r²SCAN+rVV10 gives a ferroelectric Pca2_1 Hf0.5Zr0.5O2(001) film sandwiched between Mo(110) electrodes under short-circuit conditions (8 cation planes thick, ordered alloy, bcc Mo strained to fit the film, abrupt single-domain model, polarization counted from cubic fluorite, with Ti in place of all the outermost cations at its top interface) (remark: not checked against measurements; such voltages were far off in lab checks, mostly with the wrong sign) a built-in voltage (top electron barrier minus bottom, at zero displacement field) of -0.01 V.